BSE on r²SCAN gives rhombohedral SbNOF₆ (R3, rhombohedral) a linear dichroism of the O K edge of 15.80 Mb and a depth of the O K edge's first peak under the conduction band by the Bethe-Salpeter equation of 8.8 eV.

r²SCAN+rVV10 predicts that KNbO2 (P63/mmc) has a density of 5.45 g/cm³, an energy above competing phases of -8 meV/atom and a cohesive energy of 5.73 eV/atom.

r2SCAN gives orthorhombic SrCl₂F₄(311) (Fddd, orthorhombic) a surface energy of 0.22 J/m².

r2SCAN predicts that cubic AlB₃N₄ (P-43m, cubic) (temperature: 300) has a lattice thermal conductivity along c at 300 K by the Boltzmann equation in r2SCAN of 127.16 W/(m K).

r2SCAN predicts that 2H-AuAlO₂ has a formation energy of -2.08 eV per atom.

the Bethe-Salpeter equation (on r²SCAN's bands, from G0W0's gap) predicts that triclinic NaPTeO₅ (P-1, triclinic) has a theoretical photon energy of the first bright exciton (counted from G0W0's gap) of 5.40 eV.

r²SCAN+U+rVV10 gives cubic Mg₃NiO₄ (Pm-3m, cubic) a magnetic moment of 0.00 μB per atom.

r²SCAN+rVV10 gives rhombohedral Nb₂O₃F₃ (R-3m, rhombohedral) a bulk modulus of 91 GPa.

Boltzmann equation in PET-MAD, on a structure that the potential relaxed and DFT didn't gives rhombohedral LuAlSe₃ (R3m, rhombohedral) (temperature: 300) a share of the lattice thermal conductivity that is tunnelling between modes at 300 K by the Boltzmann equation in a learned potential of 0.00 %, a share of the heat-carrying phonons' scattering that is by four-phonon collisions at 300 K by the Boltzmann equation in a learned potential of 6.0 %, a free path beyond which half of the heat is carried at 300 K by the Boltzmann equation in a learned potential of 66.2 nm, a lattice thermal conductivity along a at 300 K by the Boltzmann equation in a learned potential of 14.99 W/(m K), a lattice thermal conductivity along b at 300 K by the Boltzmann equation in a learned potential of 14.99 W/(m K) and a lattice thermal conductivity along c at 300 K by the Boltzmann equation in a learned potential of 2.15 W/(m K).

r²SCAN+rVV10, from the optical spectrum gives orthorhombic TiSBr (Pmmn, orthorhombic) a plasma energy of the free electrons of 1.54 eV.

r²SCAN+U predicts that RbCrV3O8 (Cm) (remark: the magnetic order is undecided) has a largest atomic moment of 2.39 μB, a magnetisation of 0.48 T and a lead of parallel spins over the best other order of 1 meV per magnetic atom.

r²SCAN+rVV10 predicts that triclinic SiAsS(001) (P-1, triclinic) has a surface energy of 0.14 J/m².